Calculated properties

[DFT (PBEsol)] ordered Cd0.875Zn0.125Se0.625Te0.375 (No. 6), Te_i^{×}, relative to the pure elements, supercell of 32 atoms: ΔEf = 1.81 eV
[WC] ordered In0.25Ga0.5Al0.25P (No. 38), P_Ga^{×} (site 1 of 2), relative to the pure elements, supercell of 32 atoms (remark: doubtful: it includes the strain energy of another functional's geometry): ΔEf = 2.40 eV